DFT results

crystal, space group, system, functional, remark, result
monoclinic C₁₄H₁₂FeN₂O₆, "C2/c, No. 15", -, HSE, -, calculated 1L band gap 2.51 eV
tetragonal BiSrS₂F, "P4/nmm, No. 129", "Hᵢ, at the chemical potential limit most favorable to the defect", r²SCAN+rVV10 with HSE06 band edges, "By its imaginary polar vibration the perfect crystal would distort at 0 K, and these numbers are for the undistorted form", formation energy for EF in the middle of the band gap 0.35 eV
tetragonal Rh₄YB₄, "P4₂/nmc, No. 137", "(101)-oriented surface, terminated by B over a half-occupied layer of Y and Rh", r²SCAN, -, "shift of the outer B atoms toward the vacuum, relative to the slab midplane -0.36 Å"
delta-GeS2, I41/acd, "F on S's site, site 16d at 0 0.25 0.01", DD-RSH-CAM, -, E(+1/0) - E_VBM 2.24 eV; E_CBM - E(+1/0) 1.88 eV; E(0/-1) - E_VBM 2.41 eV; E_CBM - E(0/-1) 1.70 eV
orthorhombic CoZr₃, "Cmcm, No. 63", "(021)-oriented surface, terminated by Zr over ZrCo", r²SCAN, -, site-projected magnetic moment of the outermost Co atoms 0.04 μ_B
monoclinic Sn₄Pd₂Sr₃, "C2/m, No. 12", "(001)-oriented surface, terminated by Sr over Sn", r²SCAN, -, work function 3.01 eV
beta-Lu₂Si₂O₇, -, Luᵢ, r²SCAN with HSE06 band edges, further charges may be stable, E(+3/+2) - E_VBM 4.25 eV; E_CBM - E(+3/+2) 2.29 eV; E(+2/+1) - E_VBM 5.11 eV; E_CBM - E(+2/+1) 1.43 eV
alpha-Al₂O₃, "R3̄c, No. 167", Oᵢ–F_{O} center, HSE, the host may rearrange around F_O–O_i(+2); the host may rearrange around F_O–O_i(+1), E(+2/+1) - E_VBM 0.90 eV; E_CBM - E(+2/+1) 7.20 eV
rhombohedral NdTlTe₂, "R3̄m, No. 166", "(101̄10)-oriented surface, terminated by Te over TlNd", r²SCAN+rVV10, 4f levels left out, directionally averaged tensile surface stress 0.2 N/m
diamond cubic Si, Fd-3m, Zn on Si's site next to interstitial Cr, HSE, shallow levels aren't counted, highest charge state in which the defect is stable 1 e; minimum stable charge -1 e
hexagonal CdCsBr₃, -, V_{Br}, DD-RSH-CAM, -, E(+1/-1) - E_VBM 4.07 eV; E_CBM - E(+1/-1) 1.67 eV
hexagonal In₃PtIrTi₃, "P6̄, No. 174", "(101̄0)-oriented surface, terminated by a half-occupied layer of TiIn over In and Ir and, on the other side, terminated by a half-occupied layer of TiIn over In and Pt", r²SCAN, -, averaged surface energy E_surf 1.50 J/m^2; mean direction-averaged surface stress (tensile positive) 1.7 N/m